Calculated properties

* Si vacancy near the SiO$_{2}$/4H-SiC interface, with SiO$_{2}$ on both polar faces, in 4H-SiC, 3.8 Å from C-face SiO$_{2}$/4H-SiC(000-1) interface 2, site coordinated by 4 C: hybrid DFT (HSE06) (remark: one site in one model; one charge is only metastable; this method missed its lab check) Fermi level above the 4H-SiC VBM at which charge states -3 and -4 have equal formation energy 3.46 eV, -3/-4 transition level below the CBM of 4H-SiC -0.32 eV, thermodynamic transition level ε(-3/-4) relative to the valence band maximum of amorphous SiO$_{2}$ 5.86 eV, depth of the (-3/-4) defect level below the conduction band edge of amorphous SiO$_{2}$ 1.61 eV